Simulation summary

| compound | symmetry | system | method | result |
|---|---|---|---|---|
| Sc<sub>2</sub>CoIn<sub>8</sub> | P4/mmm, No. 123 | - | GAM | formation energy -0.1 eV per atom |
| ordered In<sub>0.2</sub>Ga<sub>0.8</sub>P<sub>0.2</sub>As<sub>0.8</sub> | R3m, No. 160 | pressure: 2 GPa | HSE | computed band gap 1.1 eV |